Calculations on rhombohedral lanthanum vanadium trioxide [R-3c, no. 167] with r2SCAN yield a magnetic moment per atom of 0.40 μB/atom. With PBE, we obtain for Pb2ZrFeO6 [Fm-3m] (remark: doubtful) a magnetic moment per atom of 0.20 μB/atom. Calculations on monoclinic PdPtNi2 [P2/m, no. 10] with PBEsol yield a magnetic moment per atom of 0.50 μB/atom. Calculations on tetragonal Na4CuFeF8 [I4/mcm, no. 140] with r2SCAN yield a magnetic moment per atom of 0.36 μB/atom.